DFT results

Crystal  Symmetry  Theory  Result
MnAu₅Zn₆  Immm, No. 71  r2SCAN  electric field gradient (EFG) Vzz at manganese nuclei 2.76 ×10²¹ V/m²; manganese electric field gradient (EFG) asymmetry parameter 0.73; abs(CQ) for Mn 22.0 MHz; highest ν_NQR(Mn) 6.09 MHz
AuCu3-type UGe₃  -  r2SCAN  electric field gradient (EFG) Vzz at germanium nuclei 14.7 ×10²¹ V/m²; germanium electric field gradient (EFG) asymmetry parameter 0.05; abs(CQ) for Ge 69.7 MHz; highest ν_NQR(Ge) 11.6 MHz
Ga₄Sn  C2/m, No. 12  r2SCAN  electric field gradient (EFG) Vzz at tin nuclei 5.33 ×10²¹ V/m²; tin electric field gradient (EFG) asymmetry parameter 0.14
Na₆MnS₄  P6₃mc, No. 186  r2SCAN  electric field gradient (EFG) Vzz at manganese nuclei 0.25 ×10²¹ V/m²; manganese electric field gradient (EFG) asymmetry parameter 0.00; abs(CQ) for Mn 2.01 MHz; highest ν_NQR(Mn) 0.603 MHz
Ti₄InC₂  R3̄m, No. 166  r2SCAN  electric field gradient (EFG) Vzz at indium nuclei -24.7 ×10²¹ V/m²; indium electric field gradient (EFG) asymmetry parameter 0.00; abs(CQ) for In 460 MHz; highest ν_NQR(In) 76.7 MHz; electric field gradient (EFG) Vzz at carbon nuclei 0.19 ×10²¹ V/m²; carbon electric field gradient (EFG) asymmetry parameter 0.00
Ba₂PdCu₃Sb₄  P4̄m2, No. 115  r2SCAN  electric field gradient (EFG) Vzz at barium nuclei -1.79 ×10²¹ V/m²; barium electric field gradient (EFG) asymmetry parameter 0.40; abs(CQ) for Ba 10.2 MHz; highest ν_NQR(Ba) 5.23 MHz; electric field gradient (EFG) Vzz at palladium nuclei 1.03 ×10²¹ V/m²; palladium electric field gradient (EFG) asymmetry parameter 0.00
Cr₂CoB₂  Cmmm, No. 65  r2SCAN  electric field gradient (EFG) Vzz at chromium nuclei -0.32 ×10²¹ V/m²; chromium electric field gradient (EFG) asymmetry parameter 0.94; abs(CQ) for Cr 1.15 MHz; highest ν_NQR(Cr) 0.655 MHz; electric field gradient (EFG) Vzz at cobalt nuclei -2.61 ×10²¹ V/m²; cobalt electric field gradient (EFG) asymmetry parameter 0.03
ScB₁₂H₁₂  C2/c, No. 15  r2SCAN  electric field gradient (EFG) Vzz at scandium nuclei -3.97 ×10²¹ V/m²; scandium electric field gradient (EFG) asymmetry parameter 0.23; abs(CQ) for Sc 21.1 MHz; highest ν_NQR(Sc) 4.50 MHz